Calculated properties

## Li2CaPbCl6 (No. 146)
mBJ results
calculated maximum bandgap in the neighbourhood of the Fermi energy: 5.433 eV
calculated electronic gap between occupied and empty levels: 5.433 eV

## SrSnS3 (No. 148), antimony substitutional on tin, 1 out of 6
HSE06 hybrid DFT results
calculated maximum bandgap in the neighbourhood of the Fermi energy: 1.023 eV
calculated electronic gap between occupied and empty levels: 0.495 eV
total spin moment per cell: 1 Bohr magnetons
largest atomic spin magnetic moment: 0.162 Bohr magnetons

## BiAlB2O6 (No. 5), cadmium substitutional on aluminum, 1 out of 4
PBE0 results
calculated maximum bandgap in the neighbourhood of the Fermi energy: 4.514 eV
calculated electronic gap between occupied and empty levels: 1.385 eV
total spin moment per cell: 1 Bohr magnetons
largest atomic spin magnetic moment: 0.238 Bohr magnetons

## Zn3MoN4 (No. 31)
DFT (PBEsol) results
calculated maximum bandgap in the neighbourhood of the Fermi energy: 2.147 eV
calculated electronic gap between occupied and empty levels: 2.147 eV